DFT results

clean Al(110) + 4.4 Br/nm², recoil ejection of AlBr from the surface, 2.917 eV outward recoil normal to the surface applied to all of AlBr including shared ligands, one trajectory, 7 Al-Al and 1 Br-Al bonds to the surface, Al 2.40 Å below the highest atom, A = 0.90 nm², T = 0 K | r2SCAN molecular dynamics | AlBr kinetic energy perpendicular to the surface at 23.44 fs 2.45 eV | AlBr kinetic energy perpendicular to the surface at 50.71 fs 1.77 eV | AlBr kinetic energy perpendicular to the surface at 77.98 fs 1.32 eV | AlBr kinetic energy perpendicular to the surface at 116.94 fs 0.89 eV | AlBr kinetic energy perpendicular to the surface at 159.8 fs 0.59 eV | AlBr kinetic energy perpendicular to the surface at 210.44 fs 0.39 eV